- a-SiO₂ with a surface OH coverage of 4.1 per nm², reaction O-[C4H12NSi]* + Hf(NO3)4 → O-Hf(NO3)3* + [C4H12NSi]NO3 at a full inhibitor layer of bis(dimethylamino)dimethylsilane (bound by SiMe2(NMe2)2 + H* → SiC4H12N* + C2H7N; 2.1 per nm²), 1.45 nm² cell, gas at 10 Pa: transition-state theory on HSE06-D3(BJ)//r2SCAN+rVV10 (remark: not checked against measurements; one patch of a glass that a learned potential made; the slab has a lower form; with estimated vibrations) log k (base 10, k in s⁻¹) for the surface reaction from the adsorbed state at 250 °C -14.4
- clean Ru(0001), reaction [C2H3O2]* + HfCp(NMe2)3 → NMe2* + [C2H3O2]Hf(C5H5)(NMe2)2* (HfCp(NMe2)3 = (cyclopentadienyl)tris(dimethylamido)hafnium) at a full inhibitor layer of acetic acid (bound by AcOH → C2H3O2* + ½ H2; 7.6 per nm²), less one molecule per cell,, 1.57 nm² cell, gas at 10 Pa: transition-state theory on optB88-vdW//r2SCAN+rVV10 (remark: not checked against measurements; from a constrained structure, not a true saddle; with estimated vibrations) log k (base 10, k in s⁻¹) for the surface reaction from the adsorbed state at 250 °C -29.4
- a-Si₃N₄ surface bearing 4.3 NH₂ groups and 4.3 NH groups per nm², reaction N-H* + Hf(MeCp)2Me2 → N-Hf(MeCp)2Me* + CH4 (Hf(MeCp)2Me2 = dimethylbis(methylcyclopentadienyl)hafnium) at a full inhibitor layer of acetic acid (bound by AcOH + NH2* → C2H3O2* + NH3; 4.3 per nm²), less one molecule per cell,, 1.16 nm² cell, gas at 10 Pa: transition-state theory on optB88-vdW//r2SCAN+rVV10 (remark: not checked against measurements; crowded by its periodic images; its edge-sharing tetrahedra may be unusually reactive; one patch of a glass that a learned potential made; the slab has a lower form; with estimated vibrations) log k (base 10, k in s⁻¹) for the surface reaction from the adsorbed state at 250 °C -5.9
- clean W(110), reaction [C4H7O]* + Hf(NEtMe)4 → NEtMe* + [C4H7O]Hf(NEtMe)3* (Hf(NEtMe)4 = tetrakis(ethylmethylamido)hafnium) at a full inhibitor layer of butanal (bound by butanal → C4H7O* + ½ H2; 4.0 per nm²), 1.48 nm² cell, gas at 10 Pa: transition-state theory on rev-vdW-DF2//r2SCAN+rVV10 (remark: not checked against measurements; from a constrained structure, not a true saddle; the top may be a constrained point on the way into the layer; with estimated vibrations) log k (base 10, k in s⁻¹) for the surface reaction from the adsorbed state at 250 °C -28.9